## isolated neutral Fe–Se atom pair, lowest-energy electronic solution found, vs. two non-interacting atoms
scalar-relativistic ωB97M-V results
remark: not checked against measurements
interaction energy (0.25 Å apart): 9200.4 eV
interaction energy (0.3 Å apart): 6025.5 eV
interaction energy (0.35 Å apart): 4100.4 eV
interaction energy (0.4 Å apart): 2772.5 eV
interaction energy (0.45 Å apart): 1938.1 eV
interaction energy (0.5 Å apart): 1402.2 eV

## C (Fd-3m), Al on C's site next to As on C's site, in its lowest form at each charge
r²SCAN results
remark: the pair may not be bound
relaxation volume (charge 0): 20.5 Å³
slope of the formation energy with tensile biaxial strain in the (001) plane (charge 0): -1028 meV/%
slope of the formation energy with tensile strain under uniaxial stress along [110] (charge 0, minimum over orientations): -569 meV/%
slope of the formation energy with tensile strain under uniaxial stress along [110] (charge 0, maximum over orientations): -445 meV/%